According to DFT (PBEsol), cadmium hafnate in #148 (remark: doubtful) has a direction-averaged hole mass m_h (harmonic mean) of 1.914 m_0.

At the PBEsol+SOC level, UPdPt4 in #216 shows a D(E) averaged from about 0.2 eV below to about 0.2 eV above E_F of 1.254 states/eV per atom.

At the SCAN level, FeCo3N in Pm-3m shows a D(E) averaged from about 0.2 eV below to about 0.2 eV above E_F of 0.586 states/eV per atom, a spin polarization near the Fermi level of -73.19 % and a maximum local spin moment of 3.223 μ_B.

At the HSE06 hybrid DFT level, TaCo in #221 (biaxially strained by -3% in the (001) plane) (remark: not the ground state; doubtful) shows a strain energy per atom of 29.51 meV per atom and an average in-plane stress (σ_xx + σ_yy)/2 (tensile > 0) of -10.99 GPa.

At the DFT (PBEsol) level, ordered CaAl0.5Ga0.5N in #119 shows a relative energy E_rel (reference: P4mm ordering) of 5.052 meV per atom.

At the SCAN level, GaBN2 in #156 shows a volume of 8.8 Å^3/atom.

According to DFT (PBEsol), MgPbZn2Se4 in #121 (remark: without LO-TO splitting) has a top zone-centre optical mode of 296 cm^-1.

According to SOGGA, Co2PtCu in #47 has a m_L (most magnetic element) of 0.080 μ_B.